DFT results

According to r2SCAN shifted to the HSE06 gap, K2NaGdF6 (Fm-3m) has a direct absorption onset at α = 10 μm⁻¹ of 9.51 eV, a direct contribution to the absorption coefficient at 589 nm of 0.00 per μm and an ideal solar conversion efficiency of a 0.5 micron thick PV cell without phonon-assisted absorption of 0.0 %. At the r²SCAN level, Na3Ag4F8 (C2/m) shows a mean Bader charge on sodium atoms of 0.90 e, a mean Bader charge on silver atoms of 0.86 e and a mean Bader charge on fluorine atoms of -0.77 e. At the r²SCAN level, EuMnOsP2 (I-4m2) shows a D(E_F) with spin-orbit interaction of 0.58 per eV per atom. According to r²SCAN, GdIrGe (Pnma) has a D(E_F) with spin-orbit interaction of 0.39 per eV per atom. At the r²SCAN level, ThPaNi2As2 (P-3m1) shows an ε_1 at 633 nm of 9.3 and an imaginary part of the relative permittivity at 633 nm of 18. At the r²SCAN level, La3S5 (P63/mcm) shows an imaginary dielectric function ε_2 (interband only) at 3 eV of 1.6 and an imaginary dielectric function ε_2 (interband only) at 5 eV of 9.5. According to r2SCAN+U, Ba3FeGe5O14 (C2) has a Weiss temperature θ_W of -1.2 K. At the r2SCAN+rVV10 level, InSe3 (P1) shows a valence-band hole effective mass at an angle of 3° to a of 0.67 m_e, a m_h* (13° from c) of 2.7 m_e and a m_h* (4° from b*) of 9.2 m_e. At the r²SCAN level, Cr4GaAlC2 (P-6m2) (remark: metallic, and in good metals electrons carry most of the heat) shows a B/G of 1.31, a longitudinal sound velocity of 7.45 km s⁻¹, a transverse sound velocity of 4.59 km s⁻¹, a mean acoustic wave velocity of 5.06 km s⁻¹, a Debye temperature (Θ_D) of 671 K and a κ_min of 1.8 W/(m K). At the r²SCAN level, Ca2MnRh3As4 (P-4m2) shows a net magnetic moment μ of 0.00 μ_B/atom. According to r2SCAN+rVV10, Li2Sr2UTe5 (C2/m) has an electron effective mass along [010] of 2.0 m_e and an effective mass of electrons at an angle of 8° to [101] of 41 m_e. At the r2SCAN+U level, Ba3Fe2HfO8 (P-3m1) shows an AFM ordering temperature (T_N) of 35 K, a T_MF of 48 K, a Weiss temperature θ_W of -75 K, a spin-wave bandwidth of 5.2 meV, a maximum magnon velocity v_max of 3.0 km s⁻¹ and a lowest magnon velocity of 2.4 km s⁻¹. At the r²SCAN level, Mg6Ag5In (Immm) shows a C44 of 54.6 GPa, a C55 of 12.4 GPa and a C66 of 56.1 GPa. According to r²SCAN, Ba2TaMoN5 (Cmc21) has an average Bader volume per Ba atom of 23.2 Å^3, an average Bader volume per Ta atom of 11.4 Å^3, an average Bader volume per Mo atom of 11.6 Å^3 and an average Bader volume per N atom of 16.2 Å^3. At the r2SCAN+rVV10 level, La4BiSe3 (I4/mmm) shows a lanthanum 5d occupation number per atom of 2.1, a lanthanum 4f occupation number per atom of 0.2, an occupied La 4f band centre relative to E_F of -2.13 eV, a bismuth 6s occupation number per atom of 1.5, an occupied Bi 6s band centre relative to E_F of -11.14 eV and a bismuth 6p occupation number per atom of 3.6. At the r²SCAN level, YRhPtSi2 (P4/nmm) shows an intraband plasma frequency of 4.12 eV, a Fermi velocity v_F (rms) of 6.08 ×10⁵ m/s, a ρλ of 18.2 ×10⁻¹⁶ Ω m², a minimum plasma frequency of 2.29 eV, a largest principal plasma frequency of 4.77 eV and a ρ × λ (best axis) of 13.4 ×10⁻¹⁶ Ω m².